Task: estimate the GGA-PBEsol result for orthorhombic Pd-Sn compound Pd$_{3}$Sn (space group Pmmn, No. 59).
Answer: formation energy from the elements -0.5 eV per atom

Q: What does GGA-PBEsol give for trigonal silver indium gallium fluoride (AgIn$_{2}$GaF$_{6}$) (space group P$\bar{3}$m1, No. 164)?
A: The formation energy from the elements is -1.8 eV per atom.

Task: estimate the r²SCAN result for orthorhombic Au2 Cu1 Hf3 In3 Pd3 (space group Imm2, No. 44).
Answer: formation energy from the elements -0.6 eV per atom

Task: estimate the MACE-MPA-0 (machine-learned potential) result for tetragonal Re-Pt compound RePt$_{8}$ (space group I4/mmm, No. 139).
Answer: formation energy from the elements -0.1 eV per atom

Q: What does GGA-PBEsol give for tetragonal titanium nickel phosphide (TiNi$_{2}$P$_{2}$) (space group I4/mmm, No. 139)?
A: The formation energy from the elements is -0.8 eV per atom.

Q: What does PET-MAD-S 1.6 (machine-learned potential) give for monoclinic Al4 In2 N3 P3 (space group Cm, No. 8)?
A: The formation energy from the elements is -0.7 eV per atom.

Q: What does r²SCAN give for tetragonal Y-Zr compound YZr$_{3}$ (space group P4/mmm, No. 123)?
A: The formation energy from the elements is 0.1 eV per atom.

Task: estimate the HSE result for TaNb2Mo3 (space group Cmmm).
Answer: formation energy from the elements -0.2 eV per atom

Q: What does optB88-vdW give for tetragonal Ta-Al compound Ta$_{2}$Al$_{3}$ (space group P4/m, No. 83)?
A: The formation energy from the elements is -0.2 eV per atom.
In experiments on Ta2Al3 (phase not stated), the formation enthalpy is -94.6 kJ/mol (298 K, Knudsen effusion mass spectrometry).

Q: What does r²SCAN give for tetragonal S1 Se2 (space group P4$_{1}$2$_{1}$2, No. 92)?
A: The formation energy from the elements is 0.3 eV per atom.

Q: What does HSE give for tetragonal lead indium oxide (Pb$_{2}$In$_{2}$O$_{5}$) (space group P4/mmm, No. 123)?
A: The formation energy from the elements is -1.1 eV per atom.

Task: estimate the GGA-PBEsol result for rhombohedral Ca2 I1 O6 Rb1 (space group R$\bar{3}$, No. 148).
Answer: formation energy from the elements -1.8 eV per atom